Calculated properties

Within DFT-r2SCAN, an In atom (neighbours O at 2.09, 2.12, 2.22 and 2.32 Å; H at 2.13 Å; nearest metal Zn at 3.00 Å; 2.13 Å from the defect) with the most spin in its sphere at an O vacancy holding one H (charge 0; as H on metal; the missing O was bonded to 1 In and 2 Ga; nearest metals Ga at 1.7 Å, In at 2.3 Å, Ga at 2.5 Å, Ga at 3.5 Å and Zn at 3.6 Å) in amorphous InGaZnO4 of low density (5.53 g/cm³) (remark: not checked against measurements; a learned potential made the glass; it may ionize in a larger cell; this method's Ga and In couplings were 30 to 70% too small in two measured radicals; the isotropic part lacks core polarization; this form is never the stable one in HSE06) is found to have a ¹¹⁵In isotropic hyperfine coupling constant of 3419 MHz, a principal value of A(¹¹⁵In) with the smallest magnitude of 3353 MHz, a ¹¹⁵In A-tensor principal value (middle by absolute value) of 3357 MHz and an A_max(¹¹⁵In) (hyperfine principal value of largest magnitude) of 3546 MHz.